Simulation summary

a-InGaZnO4 (low density, 4.75 g/cc), O atom (bonded to 2 In and 1 Ga; 2.72 Å from the defect) at interstitial H (charge -1; as a hydroxyl; nearest metals Ga at 2.4 Å, Ga at 2.5 Å, Zn at 2.5 Å, Zn at 3.2 Å and In at 3.4 Å) by DFT-r2SCAN (remark: such values missed their lab check; a learned potential made the glass; metals trap two of the electrons, and in HSE06 such forms are almost never as stable as charge +1; includes a lasting rearrangement of the glass) => ¹⁷O NMR quadrupolar coupling parameter C_Q 4.40 MHz, η (EFG) 0.50